First-principles data

Within DFT-r2SCAN, hexagonal Ga<sub>4</sub>Pd<sub>2</sub>Ba<sub>3</sub> in P-6m2 is found to have a ρ × λ (worst axis) of 96.0 ×10⁻¹⁶ Ω m².
Within DFT-r2SCAN, tetragonal ordered Zr<sub>0.5</sub>Ti<sub>0.5</sub>Ir in P4/mmm is found to have a ρ × λ (worst axis) of 11.7 ×10⁻¹⁶ Ω m² and a charge-current spin polarization P<sub>j</sub> of 4 %.
Within DFT-r2SCAN, orthorhombic W<sub>2</sub>NbSi<sub>6</sub> in C222 is found to have a ρ × λ (worst axis) of 48.9 ×10⁻¹⁶ Ω m².
Within r2SCAN+rVV10, trigonal SnGeTe<sub>3</sub> in P-31m is found to have a ρ × λ (worst axis) of 39.8 ×10⁻¹⁶ Ω m².
tetragonal ZnCuCa<sub>4</sub> in P4/mmm was studied in DFT-r2SCAN, where its ρ × λ (worst axis) equals 15.9 ×10⁻¹⁶ Ω m² and its charge-current spin polarization P<sub>j</sub> equals -4 %.
Within DFT-r2SCAN, orthorhombic AlBa<sub>3</sub>Ge<sub>3</sub> in Imm2 is found to have a ρ × λ (worst axis) of 287 ×10⁻¹⁶ Ω m².
Within DFT-r2SCAN, Sr2Mg12Ga7 in P-3 is found to have a ρ × λ (worst axis) of 29.1 ×10⁻¹⁶ Ω m².
Within DFT-r2SCAN, Zr2Ti2GeSi in P4mm is found to have a ρ × λ (worst axis) of 31.8 ×10⁻¹⁶ Ω m² and a charge-current spin polarization P<sub>j</sub> of 13 %.
triclinic Ir<sub>2</sub>Ni<sub>5</sub>Cr<sub>2</sub> in P-1 was studied in DFT-r2SCAN, where its ρ × λ (worst axis) equals 16.2 ×10⁻¹⁶ Ω m².
Ba3Pd2Au2Ge4 in Immm was studied in DFT-r2SCAN, where its ρ × λ (worst axis) equals 41.7 ×10⁻¹⁶ Ω m².
Within DFT-r2SCAN, Ag4Au3 in Immm is found to have a ρ × λ (worst axis) of 11.6 ×10⁻¹⁶ Ω m².
orthorhombic BeLaH<sub>5</sub> in Imm2 was studied in DFT-r2SCAN, where its ρ × λ (worst axis) equals 243 ×10⁻¹⁶ Ω m².
La2Pd3PtAl4 in P-4m2 was studied in DFT-r2SCAN, where its ρ × λ (worst axis) equals 33.5 ×10⁻¹⁶ Ω m².
Within DFT-r2SCAN, BaCuAuP in P4/nmm is found to have a ρ × λ (worst axis) of 281 ×10⁻¹⁶ Ω m².
Within DFT-r2SCAN, tetragonal Mg<sub>4</sub>Ca<sub>8</sub>Sr in I4/mmm is found to have a ρ × λ (worst axis) of 26.1 ×10⁻¹⁶ Ω m² and a charge-current spin polarization P<sub>j</sub> of -6 %.
tetragonal AuRh<sub>3</sub>La<sub>2</sub>As<sub>4</sub> in P-4m2 was studied in DFT-r2SCAN, where its ρ × λ (worst axis) equals 33.2 ×10⁻¹⁶ Ω m².